Computed values

Within PBE0, ScYAlN3 [No. 156] is found to have a calculated smallest direct gap of 3.284 eV.
Within SevenNet-l3i5 (machine-learned potential), LaYAl2O6 [No. 123] is found to have a bulk modulus of 198 GPa.
PbGe3 [P3m1] was studied in LDA (remark: doubtful: differences from other cells or methods may come from unequal k-meshes, smearings or other settings), where its lowest optical phonon at the zone centre (negative if imaginary) equals 24.64 cm⁻¹.
1T-titanium ditelluride [No. 164] was studied in LDA, where its density of states within about 0.2 eV of the Fermi level equals 0.484 states/eV per atom and its mean Fermi velocity equals 4.530 10⁵ m/s.